Computed values

r²SCAN+U predicts that quadruple perovskite CaCu$_3$Ti$_4$O$_{12}$ has a highest magnetic moment on any atom of 0.69 Bohr magnetons, a volume magnetization μ$_{0M}$ of 0.00 T and an E(lowest non-FM order) − E(FM) of -3 meV per magnetic atom. In experiments on CaCu3Ti4O12 (Im-3), the ordered moment is 1 μB (perovskite-like, powder, for Cu, neutron diffraction).

the bands' velocities (r²SCAN, with PBEsol's spin-orbit correction) predicts that ScHfN2 (space group I41/amd) has an unscreened free-carrier plasma energy (r2SCAN meta-GGA, any SOC correction included) of 6.75 eV.

r²SCAN gives Rb$_2$TlGaSn$_4$ (space group Cc) a shear modulus G of 23 GPa and a Young's modulus (Y) of 55 GPa.

r²SCAN predicts that half-Heusler HfNiSi (temperature: 300) has a r2SCAN BTE lattice thermal conductivity along c at room temperature of 29.94 W/(m·K).